AgAlSe2 (P-4m2), +3% biaxial strain in the (001) plane, other dimensions held | DFT (PBEsol) | median energy of the optical transitions: 4.527 eV | energy relative to the unstrained cell: 15.68 meV/atom | mean in-plane stress, positive in tension: 3.404 GPa
trigonal Mg$_{3}$Pd$_{4}$Ga$_{2}$ (P-3m1, #164) | vdW-DF-cx | density of states within about 0.2 eV of the Fermi level: 0.352 states/eV per atom
orthorhombic Ta$_{3}$Cr$_{5}$ (Cmmm, #65), -1.5% axial strain in the [010] direction | OFR2 | volume: 14 Å³ per atom
tetragonal CoCuAl (I4mm, #107), +0.75% axial strain in the [100] direction | DFT (PBEsol) | volume: 12 Å³ per atom